Calculated properties

monoclinic AuSe2O5 (C2/c) | r2SCAN+rVV10 | field gradient Vzz (Se) -38.0 ×10²¹ V/m² | field gradient's asymmetry (Se) 0.53
cubic Sr2InVO6 (Fm-3m) | r2SCAN | field gradient Vzz (Sr) 0.00 ×10²¹ V/m² | field gradient Vzz (In) 0.00 ×10²¹ V/m² | field gradient Vzz (V) 0.00 ×10²¹ V/m² | field gradient Vzz (O) 4.97 ×10²¹ V/m² | field gradient's asymmetry (O) 0.00 | quadrupole coupling size (O) 3.08 MHz
tetragonal Zr2CrNiIr2Al2 (P-4m2) | r2SCAN | field gradient Vzz (Zr) -2.59 ×10²¹ V/m² | field gradient's asymmetry (Zr) 0.18 | quadrupole coupling size (Zr) 11.0 MHz | highest NQR line (Zr) 3.28 MHz | field gradient Vzz (Cr) 0.52 ×10²¹ V/m² | field gradient's asymmetry (Cr) 0.00
triclinic C13H20ClGaN2O2 (P-1) | r2SCAN+rVV10 | field gradient Vzz (Ga) 5.24 ×10²¹ V/m² | field gradient's asymmetry (Ga) 0.53 | quadrupole coupling size (Ga) 21.6 MHz | highest NQR line (Ga) 11.3 MHz | field gradient Vzz (Cl) 14.3 ×10²¹ V/m² | field gradient's asymmetry (Cl) 0.18
SrPdGa (P63/mmc) | r2SCAN | field gradient Vzz (Sr) -4.08 ×10²¹ V/m² | field gradient's asymmetry (Sr) 0.00 | quadrupole coupling size (Sr) 30.1 MHz | highest NQR line (Sr) 5.02 MHz | field gradient Vzz (Pd) 5.89 ×10²¹ V/m² | field gradient's asymmetry (Pd) 0.00
tetragonal ScPt2Si2 (P4/nmm) | r2SCAN | field gradient Vzz (Sc) 2.26 ×10²¹ V/m² | field gradient's asymmetry (Sc) 0.00 | quadrupole coupling size (Sc) 12.0 MHz | highest NQR line (Sc) 2.58 MHz
NaPaGeO5 (C2/c) | r2SCAN | field gradient Vzz (Ge) -2.09 ×10²¹ V/m² | field gradient's asymmetry (Ge) 0.72 | quadrupole coupling size (Ge) 9.93 MHz | highest NQR line (Ge) 1.58 MHz
tetragonal Sc5Al2Sb (I4/mcm) | r2SCAN | field gradient Vzz (Al) -1.50 ×10²¹ V/m² | field gradient's asymmetry (Al) 0.62 | quadrupole coupling size (Al) 5.30 MHz | highest NQR line (Al) 1.49 MHz | field gradient Vzz (Sb) -8.82 ×10²¹ V/m² | field gradient's asymmetry (Sb) 0.00
monoclinic Ag3MnCl2F6 (C2/m) | r2SCAN+U | field gradient Vzz (Mn) -1.81 ×10²¹ V/m² | field gradient's asymmetry (Mn) 0.43 | quadrupole coupling size (Mn) 14.4 MHz | highest NQR line (Mn) 4.19 MHz | field gradient Vzz (Cl) 14.3 ×10²¹ V/m² | field gradient's asymmetry (Cl) 0.33
C10H11ClO2 (P-1) | r2SCAN+rVV10 | field gradient Vzz (Cl) 34.7 ×10²¹ V/m² | field gradient's asymmetry (Cl) 0.03 | quadrupole coupling size (Cl) 68.5 MHz | highest NQR line (Cl) 34.3 MHz
monoclinic CaPt2SnSb (P2_1/m) | r2SCAN | field gradient Vzz (Ca) 1.42 ×10²¹ V/m² | field gradient's asymmetry (Ca) 0.93 | quadrupole coupling size (Ca) 1.40 MHz | highest NQR line (Ca) 0.273 MHz | field gradient Vzz (Sn) -9.23 ×10²¹ V/m² | field gradient's asymmetry (Sn) 0.18
Na3LiAg4Cl8 (R-3m) | r2SCAN | field gradient Vzz (Na) 0.099 ×10²¹ V/m² | field gradient's asymmetry (Na) 0.87 | quadrupole coupling size (Na) 0.248 MHz | highest NQR line (Na) 0.139 MHz | field gradient Vzz (Li) 0.00 ×10²¹ V/m²